diamond cubic elemental silicon, point defect Si_i, charge +1, spin 1/2, about C3v symmetry, nucleus: Si with 5 Si at 2.35 to 2.52 Å, 2.52 Å from the atom with the most spin, mean of 3 alike by PBEsol on HSE06 geometries (remark: this charge is never the stable one; the isotropic part lacks core polarization) → A_iso(²⁹Si) -4.88 MHz, ²⁹Si anisotropic hyperfine parameter b (with A∥ = a + 2b) -0.53 MHz